Calculated properties

At the HSE level, a (110)-oriented film of intermetallic RhPt₂Ni₂Al₅ (about 8 Å thick (on the ordered crystal's own axes)) shows a DOS within ~0.2 eV of EF of 0.285 states/eV per atom.
At the r²SCAN level, the intermetallic Sc₄Ru₃Fe(1 0 0) surface (I4/mmm, no. 139) (11.2 Å film) shows a DOS within ~0.2 eV of EF of 0.610 states/eV per atom and a maximum spin magnetic moment on a single atom of 3.151 μ_B.